[ωB97M-V/C-PCM//B3LYP-D4] aqueous-phase, H2PO4⁻-mediated Si–N hydrolysis of the SiN_x cluster model Si(NHSiH3)3-NH2, 3 further explicit waters, etchant at 1 mol/L, an alternative to the lowest path found, associative path (remark: this method missed its lab check; ωB97M-V's Si-N barriers are far below those from measured etch rates): ΔG‡ at 25 °C (maximum rise in G from the reactants or any prior minimum) = 72.4 kJ mol⁻¹
[LAK ΔSCF on r2SCAN geometries] a-In–Ga–Zn–O with cation ratio In:Ga:Zn = 5:1:3, Zn atom (neighbours O at 1.87, 2.02 and 2.31 Å; H at 1.60 Å; nearest metal Zn at 2.88 Å; 1.6 Å from the defect) at an O vacancy holding one H (charge +1; as H on metal; the missing O was bonded to 3 In and 1 Zn; nearest metals Zn at 1.8 Å, In at 2.2 Å, In at 2.3 Å, In at 2.5 Å and In at 3.6 Å) (remark: not checked against measurements; a learned potential made the glass; without the cell's charged background, about 0.2 eV higher per unit of positive charge): zinc 2p core-level binding energy minus its mean value in the film without defects = 0.88 eV
[transition-state theory with Eckart tunneling on PW6B95-D3(BJ)//ωB97X-D3(BJ)] the gas-phase reaction MoO2Cl2 + C6H5OH → MoO2(OC6H5)Cl + HCl, second reactant: a molecular model of a phenolic hydroxyl; surface modeled: an oxidised carbon mask, or a resist (remark: not checked against measurements): common logarithm of the high-pressure limiting rate coefficient in cm³ molecule⁻¹ s⁻¹ at 100 °C = -21.6, common logarithm of the high-pressure limiting rate coefficient in cm³ molecule⁻¹ s⁻¹ at 200 °C = -20.3, common logarithm of the high-pressure limiting rate coefficient in cm³ molecule⁻¹ s⁻¹ at 300 °C = -19.5, common logarithm of the high-pressure limiting rate coefficient in cm³ molecule⁻¹ s⁻¹ at 400 °C = -18.8
[DFT (PBEsol)] Σ7 (111) twist grain boundary in fcc Al (remark: not checked against measurements): separation work = 1.68 J m-2
[r2SCAN+rVV10] 5-atom Ni nucleus on a Cu(111) substrate, lowest flat-lying form: d_min(Ni-Ni) in the cluster = 2.32 angstrom, distance to the nearest surface Cu atom = 2.38 angstrom, sum of the Bader charges of the cluster atoms = 0.05 e, Hirshfeld-partitioned net spin moment on the supported cluster = 4.4 Bohr magnetons, adhesion energy of the cluster to the support, without cluster relaxation energy (positive = attractive) = 9.04 eV
[r2SCAN+rVV10] monoclinic (P21/c) HfO2 with Y on 12.5% and Ti on 6.25% of cation sites and compensating vacancies on 3.12% of O sites, stress-free, one quasi-random Hf26Y4Ti2O62 cell (remark: not checked against measurements): mean high-frequency relative permittivity = 4.54
[HSE06 + transition-state theory with r2SCAN prefactors] O-vacancy defect in an a-In-Ga-O film composition of In:Ga = 1:2 (atomic), mean over samples (remark: a learned potential made the glass; not checked against measurements): log10(D [cm²/s]) (q = +2, T = 100 °C) = -20.9, log10(D [cm²/s]) (q = +2, T = 200 °C) = -16.6, log10(D [cm²/s]) (q = +2, T = 300 °C) = -13.9, log10(D [cm²/s]) (q = +2, T = 400 °C) = -12.0
[harmonic transition-state theory on RPBE//rev-vdW-DF2] the reaction HfHCl* → HfCl* + H* on Hf/N-terminated HfN(100): log10 k_f(200 °C) in s⁻¹ = -0.8, log10 k_f(300 °C) in s⁻¹ = 1.7, log10 k_f(400 °C) in s⁻¹ = 3.4
[DFT (r2SCAN)] amorphous In-Ga-O with In:Ga = 3:1, O atom (bonded to 3 In and 1 Ga; to 4 In without the defect; 3.76 Å from the defect) at an O vacancy (charge +2; the missing O was bonded to 3 In and 1 Ga; nearest metals Ga at 1.9 Å, In at 2.3 Å, In at 2.5 Å, In at 2.5 Å and In at 3.4 Å) (remark: not checked against measurements; a learned potential made the glass; includes a lasting rearrangement of the glass; without the cell's charged background, about 0.2 eV higher per unit of positive charge; with the core hole its sign may differ): initial-state chemical shift of the O 1s binding energy from its mean in the defect-free film = 0.23 eV, initial-state O 1s core-level binding energy shift relative to the same atom in the defect-free structure = 0.19 eV
[ωB97X-D3(BJ)] gaseous GaBr3(CO)⁺, doublet, cation of: tribromo(carbonyl)gallium: Hirshfeld partial charge on gallium = 0.45 e, minimum Hirshfeld atomic charge q(Br) = -0.01 e, max. Hirshfeld charge on one Br atom = 0.14 e, q_Hirshfeld(CO) = 0.29 e, Hirshfeld spin population on the Ga atom = 0.01, lowest Hirshfeld spin population on a single Br atom = 0.00
[DFT (r2SCAN)] cubic iridium in Fm-3m, rhenium replacing iridium at the intrinsic stacking fault on the (111) plane (remark: this method missed its lab check): Δγ per 1% of sites (dilute random solution estimate) = -16.4 mJ/m²
[r2SCAN ΔSCF on r2SCAN+rVV10 geometries] clean (110)-oriented NiAl surface, surface Al atom (bonded to 6 Ni and 4 Al, and to Cl of the adsorbate; level with the adsorbate-free surface's top heavy atom; one of 4 alike) beside reacted Cl2 (split into 2 × Cl (on Al and Ni)), coverage 1.08 per nm² (remark: its lab check passed, but had no case like this; its calibration, in a metal, may not carry over; other products may be lower): Al 2p3/2 BE (vs. E_F, one-point calibration to experiment) = 72.61 eV
[r2SCAN+rVV10] RuCpEt(CO)2 adsorbed on hydroxylated monoclinic HfO2(-111), with 2.3 terminal OH and 2.3 bridging OH per nm², coverage 0.76 per nm², intact: shortest O_ads–Hf_surf bond distance = 2.43 angstrom, largest Δd(Ru-C) on adsorption = -0.028 angstrom, largest Δd(C-O) on adsorption = 0.020 angstrom
[DFT (r2SCAN)] a Si dangling bond (backed by two Ge and one O) near the interface of HfO2/SiO2 on Si0.75Ge0.25(001) strained to Si, 0.4 Å into the Si0.75Ge0.25 from interface 4, the lower (001) face of Si0.75Ge0.25 against SiO2, total charge -1, reaction: Si-H → bare Si + H in a nearby bond (remark: one path at one site in one model; the bonds that change differ from those named; only H's modes are counted; the same calculation in HSE06 missed its lab check): ΔZPE of the forward barrier for H = -0.103 eV, zero-point energy contribution to the forward reaction barrier for deuterium = -0.073 eV, ZPE correction to the reverse activation energy (H) = -0.108 eV, ΔE_ZPE,rev (D) = -0.077 eV, zero-point energy correction to the reaction energy, with hydrogen = 0.005 eV, zero-point energy contribution to ΔE of reaction, with deuterium = 0.004 eV
[DFT (r2SCAN)] silver at the (11-21)[1-100] symmetric tilt grain boundary in hcp ruthenium, substituting on the most open Ru site, one solute atom per 0.84 nm² (remark: this method missed its lab check): impurity segregation energy with respect to the substitutional position in bulk Ru (negative = attractive) = -0.48 eV
[transition-state theory on rev-vdW-DF2//r2SCAN+rVV10] bare C54 TiSi2(001) surface, reaction Mo(NMe2)4 → Mo(NMe2)3* + NMe2* (Mo(NMe2)4 = tetrakis(dimethylamido)molybdenum), 1.57 nm² cell, gas at 10 Pa (remark: this method missed its lab check on sticking probabilities; a structure isn't fully relaxed; its electronic state is in doubt; other bonds change too; the product can fall back, so it assumes a further step that takes 1 s; the slab has a lower form; with estimated vibrations): log₁₀ of the net reaction rate per surface site (s⁻¹) at 150 °C, side reactions ignored = -4.8, log₁₀ of the net reaction rate per surface site (s⁻¹) at 250 °C, side reactions ignored = -4.1, log₁₀ of the net reaction rate per surface site (s⁻¹) at 350 °C, side reactions ignored = -3.6, log₁₀ of the net reaction rate per surface site (s⁻¹) at 450 °C, side reactions ignored = -3.3
[ωB97M-V/C-PCM//B3LYP-D4 with no outer waters] aqueous equilibrium [Sb(OH)3] + H3PO4 + H2O ⇌ [Sb(H2PO4)(OH)2(H2O)2], ligand, in any protonation state: phosphate (remark: not checked against measurements, and ωB97M-V/SMD's mean absolute error on binding constants is 8.1 log units): log K at 25 °C = 3.4
[a collision-limit estimate on PBE0-D3(BJ) with Lindemann falloff] gas-phase reaction CH3C(O)CHO → OCHCO + CH3 (remark: not checked against measurements): upper-limit log10 k (k in s⁻¹) at 300 °C with 100 Pa of N2 as bath gas = -11.4
[DFT (r2SCAN)] wurtzite GaN in P63mc, Sn on Ga's site next to a vacancy of Ga, net spin 2 μB at charge 0 and 1 μB at charge -1 (remark: this method missed its lab check): (0/-1) charge transition level above the VBM = 1.02 eV, (0/-1) charge transition level below the CBM = 1.34 eV
[DFT (r2SCAN)] ZrB2 in P6/mmm, interstitial H, most stable site, H next to 1 B (remark: rough, from a coarse k-mesh): V_rel = 2.3 Å3
[rev-vdW-DF2 with HSE06 band edges] GeSi3 in P-4m2, interstitial Ag, an ordered alloy, with the pure elements as reservoirs (remark: a lower state may be missing; not checked against measurements): defect formation energy with E_F halfway between the VBM and CBM = 2.25 eV, stable charge state q at midgap E_F = 1 e
[rev-vdW-DF2] an adatom of O on free-standing monolayer MoSi2N4 (remark: an unsure charge correction; such values missed their lab check): (-1/-2) charge transition level above the VBM = 1.44 eV, (-1/-2) charge transition level below the CBM = 0.32 eV, charge-state transition energy E(-1/-2) on the absolute vacuum scale = -4.14 eV
[DFT (r2SCAN)] Si dangling bond with two C back-bonds and one N back-bond near the nitridated SiO2/4H-SiC(11-20) interface, 0.6 Å into the 4H-SiC from interface 1, total charge +1, reaction: among the atoms of Si-H, a step that forms C-H (remark: one path at one site in one model; a more direct path may be much lower; the end is hardly a minimum; the end differs between HSE06 and r2SCAN; only H's modes are counted, with one too many at the saddle; the same calculation in HSE06 missed its lab check): ΔZPE of the forward barrier for H = 0.027 eV, zero-point energy contribution to the forward reaction barrier for deuterium = 0.019 eV, ZPE correction to the reverse activation energy (H) = -0.010 eV, ΔE_ZPE,rev (D) = -0.007 eV, zero-point energy correction to the reaction energy, with hydrogen = 0.036 eV, zero-point energy contribution to ΔE of reaction, with deuterium = 0.026 eV
[LAK on r2SCAN geometries] amorphous InGaZnO4 (cooled at 3 K/ps), In atom (neighbours O at 2.06, 2.18, 2.20, 2.27 and 2.29 Å; nearest metal Zn at 2.92 Å; 2.08 Å from the defect) at an O vacancy (charge +1; the missing O was bonded to 2 In and 1 Ga; nearest metals In at 2.0 Å, Ga at 2.0 Å, In at 2.1 Å, Ga at 3.3 Å and Zn at 3.5 Å) (remark: a learned potential made the glass; it may ionize in a larger cell; this form is never the stable one in HSE06): s-orbital spin population in the atom's PAW sphere = 0.028 electrons, p spin population ρ_p inside the atom's PAW sphere = 0.025 electrons, d component of the site-projected spin magnetisation (PAW sphere) = 0.008 electrons